DFT results

AgGa$_2$S$_3$Br [Cm, monoclinic] was studied in DD-r2SCANH, where its calculated lowest direct bandgap equals 2.966 eV.

BaNa$_2$GeSSe$_3$ [Cm, monoclinic] (ε$_{biax}$ = +2% in the (001) plane) was studied in HSE, where its calculated lowest direct bandgap equals 2.776 eV, its hole effective mass (harmonic mean over directions) equals 1.027 mₑ, its energy difference ΔE with respect to the unstrained lattice equals 3.547 meV per atom and its mean in-plane normal stress in the tension-positive convention equals 0.947 GPa.